Simulation summary

Task: estimate the DFT-r2SCAN result for Ba-doped polar orthorhombic Hf₀.₂₅Zr₀.₇₅O₂ (Pca2₁) with Ba on 3.12% of cation sites and charge-compensating vacancies on 1.56% of O sites (stress-free, single Zr₂₄Hf₇BaO₆₃ special quasirandom structure, lowest-barrier path found without constraints for polarization reversal in 32 formula units) (remark: not checked against measurements).
Answer: ferroelectric switching barrier 54.2 meV per formula unit

Task: estimate the DFT (LDA) result for the wurtzite polymorph of ZnO with Se substituting for 2.08 of every 100 anions (homogeneous ferroelectric switching via the layered hexagonal (h-BN-like) state, Zn₄₈O₄₇Se supercell, zero external stress) (remark: not checked against measurements).
Answer: ferroelectric switching barrier 134.3 meV per formula unit, energy of the switched state relative to the initial state, with the dopant sites unchanged 0.0 meV per formula unit and spontaneous polarization P_s (half the switched charge along c) 87.4 μC/cm²

Task: estimate the HSE06 on r²SCAN+rVV10 geometries result for Ba-doped polar orthorhombic Hf₀.₅Zr₀.₅O₂ (Pca2₁) with Ba on 3.12% of cation sites and charge-compensating vacancies on 1.56% of O sites ((111) film, -2% biaxial strain, Zr₁₆Hf₁₅BaO₆₃ SQS cell, homogeneous polarization switching with polar and spacer layers interchanged) (remark: not checked against measurements).
Answer: ferroelectric switching barrier 41.5 meV per formula unit

Task: estimate the DFT (LDA) result for wurtzite AlN alloyed with Li and Ti at 8.33% and 16.7% of the cation sites, respectively (stress-free, single Al₃₆Ti₈Li₄N₄₈ special quasirandom structure, lowest-barrier path found without constraints for polarization reversal in 48 formula units) (remark: not checked against measurements).
Answer: ferroelectric switching barrier 65.9 meV per formula unit

Q: What does HSE06 on r²SCAN+rVV10 geometries give for Sc-doped polar orthorhombic HfO₂ (Pca2₁) with Sc on 6.25% of cation sites and charge-compensating vacancies on 1.56% of O sites ((111)-oriented film at -3% biaxial strain, single Hf₃₀Sc₂O₆₃ special quasirandom structure, lowest unconstrained polarization-switching path found for 32 formula units) (remark: not checked against measurements; the path passes a structure below both polar states)?
A: The ferroelectric switching barrier is 14.1 meV per formula unit.

Task: estimate the DFT (LDA) result for wz-GaN with a cation-site In concentration of 16.7% ((0001) film with ε_xx = ε_yy = 0% in the film plane, one Ga₄₀In₈N₄₈ SQS supercell, all dipoles reversed together via the layered hexagonal structure) (remark: not checked against measurements).
Answer: ferroelectric switching barrier 554.5 meV per formula unit, energy of the switched state relative to the initial state, with the dopant sites unchanged 0.1 meV per formula unit and spontaneous polarization P_s (half the switched charge along c) 131.3 μC/cm²

Q: What does DFT-PBEsol give for polar orthorhombic (Pca21) ZrO2 with Lu on 6.25% of the cation sites and compensating vacancies on 1.56% of the O sites ((111) film at -2% biaxial strain, one quasi-random Zr30Lu2O63 cell, lowest unconstrained path found for polarization reversal in 32 formula units) (remark: not checked against measurements; its saddle is one of uniform reversal)?
A: The ferroelectric switching barrier is 19.8 meV per formula unit.

Task: estimate the DFT-r2SCAN result for Eu-doped polar orthorhombic HfO₂ (Pca2₁) with Eu on 6.25% of cation sites and charge-compensating vacancies on 1.56% of O sites (0 GPa, one Hf₃₀Eu₂O₆₃ quasirandom supercell, spatially uniform +P to −P switching, tetragonal pathway) (remark: not checked against measurements; the tetragonal structure is distorted).
Answer: ferroelectric switching barrier 69.7 meV per formula unit, energy of the switched state relative to the initial state, with the dopant sites unchanged 25.7 meV per formula unit and spontaneous polarization P_s (half the switched charge along c) 47.1 μC/cm²

Q: What does DFT (LDA) give for wurtzite ZnO with S on 8.33% of the anion sites (stress-free, Zn48O44S4 cell, uniform polarization reversal through the layered hexagonal structure) (remark: not checked against measurements)?
A: The ferroelectric switching barrier is 162.5 meV per formula unit, the energy of the switched state relative to the initial state, with the dopant sites unchanged is 0.0 meV per formula unit and the spontaneous polarization P_s (half the switched charge along c) is 85.9 μC/cm².

Q: What does DFT-r2SCAN give for polar orthorhombic (Pca21) HfO₂ with S on 1.56% of the anion sites (σ = 0, Hf₃₂O₆₃S cell, lowest unconstrained +P → −P path found for 32 f.u.) (remark: not checked against measurements)?
A: The ferroelectric switching barrier is 48.4 meV per formula unit.

Task: estimate the r²SCAN+rVV10 result for wurtzite GaN alloyed with Ca and Ge at 4.17% and 4.17% of the cation sites, respectively (stress-free, single Ga₄₄Ca₂Ge₂N₄₈ special quasirandom structure, lowest-barrier path found without constraints for polarization reversal in 48 formula units) (remark: not checked against measurements).
Answer: ferroelectric switching barrier 111.3 meV per formula unit

Task: estimate the DFT-r2SCAN result for polar orthorhombic (Pca21) HfO₂ with La on 6.25% of the cation sites and V on 6.25% of the cation sites (no applied stress, Hf₂₈La₂V₂O₆₄ quasirandom supercell (one configuration), homogeneous reversal via polar-spacer layer interchange) (remark: not checked against measurements; another path to the same state is lower).
Answer: ferroelectric switching barrier 21.9 meV per formula unit

Q: What does r²SCAN+rVV10 give for polar orthorhombic (Pca21) Hf0.5Zr0.5O2 with Sr on 3.12% of the cation sites and compensating vacancies on 1.56% of the O sites ((111) film at 0% biaxial strain, one quasi-random Zr16Hf15SrO63 cell, uniform polarization reversal with oxygen crossing the cation planes, through Pbcm) (remark: not checked against measurements)?
A: The ferroelectric switching barrier is 147.3 meV per formula unit, the energy of the switched state relative to the initial state, with the dopant sites unchanged is 0.7 meV per formula unit, the spontaneous polarization P_s (half the switched charge along c) is 65.2 μC/cm² and the spontaneous polarisation normal to the film surface, P_s,⊥ is 37.9 μC/cm².

Task: estimate the r²SCAN+rVV10 result for polar orthorhombic (Pca21) HfO₂ with Al on 3.12% of the cation sites and H on 1.56% of the anion sites (stress-free, single Hf₃₁AlO₆₃H special quasirandom structure, lowest-barrier path found without constraints for polarization reversal in 32 formula units) (remark: not checked against measurements).
Answer: ferroelectric switching barrier 67.6 meV per formula unit

Q: What does DFT (LDA) give for polar orthorhombic (Pca21) HfO₂ with Si on 3.12% of the cation sites and Ti on 3.12% of the cation sites (0 GPa, one Hf₃₀SiTiO₆₄ quasirandom supercell, spatially uniform +P to −P switching, tetragonal pathway) (remark: not checked against measurements; the tetragonal structure is distorted)?
A: The ferroelectric switching barrier is 53.6 meV per formula unit, the energy of the switched state relative to the initial state, with the dopant sites unchanged is 4.2 meV per formula unit and the spontaneous polarization P_s (half the switched charge along c) is 53.1 μC/cm².

Q: What does DFT-PBEsol give for polar orthorhombic (Pca21) ZrO₂ with Y on 6.25% of the cation sites and Nb on 6.25% of the cation sites ((001) film, +2% biaxial strain, Zr₂₈Y₂Nb₂O₆₄ SQS cell, homogeneous polarization switching with polar and spacer layers interchanged) (remark: not checked against measurements)?
A: The ferroelectric switching barrier is 11.4 meV per formula unit, the energy of the switched state relative to the initial state, with the dopant sites unchanged is -1.6 meV per formula unit and the spontaneous polarization P_s (half the switched charge along c) is 45.3 μC/cm².

Q: What does DFT (LDA) give for Ba-doped polar orthorhombic Hf₀.₅Zr₀.₅O₂ (Pca2₁) with Ba on 6.25% of cation sites and charge-compensating vacancies on 3.12% of O sites ((111)-oriented film at -2% biaxial strain, single Hf₁₅Zr₁₅Ba₂O₆₂ special quasirandom structure, lowest unconstrained polarization-switching path found for 32 formula units) (remark: not checked against measurements; the path passes a structure below both polar states)?
A: The ferroelectric switching barrier is 15.6 meV per formula unit.

Q: What does DFT-r2SCAN give for Ba-doped polar orthorhombic ZrO₂ (Pca2₁) with Ba on 6.25% of cation sites and charge-compensating vacancies on 3.12% of O sites ((111)-oriented film at +2% epitaxial strain, biaxial, one Zr₃₀Ba₂O₆₂ special quasirandom structure, uniform switching through the Pbcm phase, oxygen ions passing through the cation planes) (remark: not checked against measurements; the polar phase is strongly distorted)?
A: The ferroelectric switching barrier is 140.9 meV per formula unit, the energy of the switched state relative to the initial state, with the dopant sites unchanged is 7.4 meV per formula unit and the spontaneous polarization P_s (half the switched charge along c) is 75.7 μC/cm².

Q: What does r²SCAN+rVV10 give for wz-GaN with a cation-site In concentration of 8.33% ((0001)-oriented film at +1% biaxial strain, single Ga₄₄In₄N₄₈ special quasirandom structure, lowest unconstrained polarization-switching path found for 48 formula units) (remark: not checked against measurements)?
A: The ferroelectric switching barrier is 112.8 meV per formula unit.

Q: What does DFT (LDA) give for wurtzite ZnO with Ca on 8.33% of the cation sites ((0001) film at 0% biaxial strain, one quasi-random Zn44Ca4O48 cell, uniform polarization reversal through the layered hexagonal structure) (remark: not checked against measurements)?
A: The ferroelectric switching barrier is 234.9 meV per formula unit, the energy of the switched state relative to the initial state, with the dopant sites unchanged is 0.0 meV per formula unit and the spontaneous polarization P_s (half the switched charge along c) is 83.7 μC/cm².

Q: What does DFT-r2SCAN give for polar orthorhombic (Pca21) Hf₀.₅Zr₀.₅O₂ with Ca on 3.12% of the cation sites and W on 3.12% of the cation sites (0 GPa, one Hf₁₅Zr₁₅CaWO₆₄ quasirandom supercell, spatially uniform +P to −P switching, tetragonal pathway) (remark: not checked against measurements)?
A: The ferroelectric switching barrier is 47.5 meV per formula unit, the energy of the switched state relative to the initial state, with the dopant sites unchanged is -2.3 meV per formula unit and the spontaneous polarization P_s (half the switched charge along c) is 50.6 μC/cm².

Q: What does DFT (LDA) give for polar orthorhombic (Pca21) ZrO2 with Be on 3.12% of the cation sites and compensating vacancies on 1.56% of the O sites ((111) film at 0% biaxial strain, one quasi-random Zr31BeO63 cell, uniform polarization reversal with oxygen crossing the cation planes, through Pbcm) (remark: not checked against measurements)?
A: The ferroelectric switching barrier is 139.7 meV per formula unit, the energy of the switched state relative to the initial state, with the dopant sites unchanged is 10.5 meV per formula unit and the spontaneous polarization P_s (half the switched charge along c) is 70.8 μC/cm².

Q: What does DFT-PBEsol give for In-doped polar orthorhombic HfO₂ (Pca2₁) with In on 6.25% of cation sites and charge-compensating vacancies on 1.56% of O sites ((001) film, +2% biaxial strain, Hf₃₀In₂O₆₃ SQS cell, homogeneous polarization switching via the tetragonal phase) (remark: not checked against measurements; the tetragonal structure is no minimum here, so the path may pass by others)?
A: The ferroelectric switching barrier is 54.0 meV per formula unit, the energy of the switched state relative to the initial state, with the dopant sites unchanged is 0.9 meV per formula unit and the spontaneous polarization P_s (half the switched charge along c) is 43.8 μC/cm².

Task: estimate the DFT (LDA) result for wurtzite GaN alloyed with Mg and Hf at 16.7% and 16.7% of the cation sites, respectively ((0001)-oriented film at +2% biaxial strain, single Ga₃₂Mg₈Hf₈N₄₈ special quasirandom structure, lowest unconstrained polarization-switching path found for 48 formula units) (remark: not checked against measurements).
Answer: ferroelectric switching barrier 79.7 meV per formula unit

Task: estimate the HSE06 on r²SCAN+rVV10 geometries result for polar orthorhombic (Pca21) HfO2 with Ca on 3.12% of the cation sites and Nb on 6.25% of the cation sites (stress-free, one quasi-random Hf29Nb2CaO64 cell, uniform polarization reversal with the polar and spacer layers swapping roles) (remark: not checked against measurements; may be too low, as this method's own top may lie elsewhere; another path to the same state is lower).
Answer: ferroelectric switching barrier 36.9 meV per formula unit

Task: estimate the r²SCAN+rVV10 result for polar orthorhombic (Pca21) HfO2 with Sr on 6.25% of the cation sites and Nb on 12.5% of the cation sites (stress-free, one quasi-random Hf26Nb4Sr2O64 cell, lowest unconstrained path found for polarization reversal in 32 formula units) (remark: not checked against measurements).
Answer: ferroelectric switching barrier 30.2 meV per formula unit

Q: What does DFT-PBEsol give for polar orthorhombic (Pca21) HfO2 with S on 3.12% of the anion sites (stress-free, Hf32O62S2 cell, uniform polarization reversal with the polar and spacer layers swapping roles) (remark: not checked against measurements)?
A: The ferroelectric switching barrier is 90.7 meV per formula unit, the energy of the switched state relative to the initial state, with the dopant sites unchanged is 36.0 meV per formula unit and the spontaneous polarization P_s (half the switched charge along c) is 55.2 μC/cm².

Q: What does r²SCAN+rVV10 give for wurtzite AlN alloyed with Mg and Sn at 25% and 25% of the cation sites, respectively (stress-free, single Al₂₄Mg₁₂Sn₁₂N₄₈ special quasirandom structure, lowest-barrier path found without constraints for polarization reversal in 48 formula units) (remark: not checked against measurements)?
A: The ferroelectric switching barrier is 82.5 meV per formula unit.

Task: estimate the r²SCAN+rVV10 result for Gd-doped polar orthorhombic Hf₀.₅Zr₀.₅O₂ (Pca2₁) with Gd on 12.5% of cation sites and charge-compensating vacancies on 3.12% of O sites ((001) film, +2% biaxial strain, Hf₁₄Zr₁₄Gd₄O₆₂ SQS cell, homogeneous polarization switching with polar and spacer layers interchanged) (remark: not checked against measurements).
Answer: ferroelectric switching barrier 32.1 meV per formula unit, energy of the switched state relative to the initial state, with the dopant sites unchanged 28.7 meV per formula unit and spontaneous polarization P_s (half the switched charge along c) 33.5 μC/cm²

Q: What does DFT (LDA) give for wurtzite AlN alloyed with Ca and Zr at 16.7% and 16.7% of the cation sites, respectively ((0001)-oriented film at +2% biaxial strain, single Al₃₂Ca₈Zr₈N₄₈ special quasirandom structure, lowest unconstrained polarization-switching path found for 48 formula units) (remark: not checked against measurements)?
A: The ferroelectric switching barrier is 34.7 meV per formula unit.

Q: What does DFT (LDA) give for Ti-doped polar orthorhombic Hf₀.₅Zr₀.₅O₂ (Pca2₁) with Ti on 12.5% of cation sites ((111)-oriented film at 0% epitaxial strain, biaxial, one Hf₁₄Zr₁₄Ti₄O₆₄ special quasirandom structure, uniform switching through the Pbcm phase, oxygen ions passing through the cation planes) (remark: not checked against measurements)?
A: The ferroelectric switching barrier is 118.5 meV per formula unit, the energy of the switched state relative to the initial state, with the dopant sites unchanged is 0.3 meV per formula unit and the spontaneous polarization P_s (half the switched charge along c) is 67.3 μC/cm².

Q: What does DFT-r2SCAN give for polar orthorhombic (Pca21) ZrO2 with Ce on 6.25% of the cation sites ((001) film at +3% biaxial strain, one quasi-random Zr30Ce2O64 cell, uniform polarization reversal with oxygen crossing the cation planes, through Pbcm) (remark: not checked against measurements)?
A: The ferroelectric switching barrier is 169.0 meV per formula unit, the energy of the switched state relative to the initial state, with the dopant sites unchanged is -0.1 meV per formula unit and the spontaneous polarization P_s (half the switched charge along c) is 77.9 μC/cm².